DFT results

ZnMg₅O₆ (space group P3̄m1), +2.25% biaxial strain in the (0001) plane | DFT (PBEsol) | ΔE vs. the undeformed cell: 10.40 meV atom⁻¹ | direction-averaged in-plane stress σip (positive for tension): 7.891 GPa
Zn₃TeS₂ (space group I2₁2₁2₁) | Stillinger-Weber (force field) | lowest Γ-point phonon frequency excluding acoustic modes (imaginary reported as negative): -58.78 cm^-1
Al₃NiW₂ (space group R3̄m), on the lattice of Ta2NiAl3 | HSE06 hybrid DFT | theoretical band gap: 0.00 eV
ScPS₂ (space group Cm) | r2SCAN meta-GGA | electron band mass: 0.43 m₀
ordered Ba₀.₂Sr₀.₆Ca₀.₂O (space group Cm) | r2SCAN meta-GGA | ⟨ε∞⟩: 3.626 | n_avg (long-wavelength limit, mean over directions): 1.904
ordered Cs₀.₂₅Rb₀.₂₅K₀.₅Br (space group P2/m) | PET-OMat-S+D3(BJ) (machine-learned potential) | volume per atom: 39.8 Å3/atom
MgSiO₃ (space group R32), at 4 GPa | BLYP | theoretical band gap: 5.59 eV [measured: MgSiO3 (enstatite, Pbca) at ambient pressure: band gap = 8.8 eV (300 K, normal-incidence specular reflectance)]
Rh₉TiZr₂ (space group P3̄m1) | r2SCAN+SOC | DOS within ~0.4 eV of EF: 0.837 states/eV per atom